transition-state theory on rev-vdW-DF2//r2SCAN+rVV10 (no better than guessing on published processes) gives the initial uptake of (2,4-dimethylpentadienyl)(ethylcyclopentadienyl)ruthenium after the inhibitor butylphosphonic acid (100 Pa; a layer with a one-molecule gap in each cell wherever it stays, which leaves SiOCH with none) on bare Ru(0001) versus methylated amorphous SiO2 (a model of SiOCH), with 2.8 Si-CH3 and 1.4 OH per nm² (precursor at 10 Pa) (remark: this method missed its lab check on sticking probabilities; first steps on ideal surfaces, not a film's selectivity; one patch of a glass that a learned potential made; the limits are for a further step that takes 1 s or no time; the slab may have a lower form; this approach missed its lab check on selectivity; uptake on Ru(0001) is rough; uptake on SiOCH may be too low) a lower limit of log10 of the uptake rate on Ru(0001) over that on SiOCH (150 °C) of -25.5 and a upper limit of log10 of the uptake rate on Ru(0001) over that on SiOCH (150 °C) of -24.1.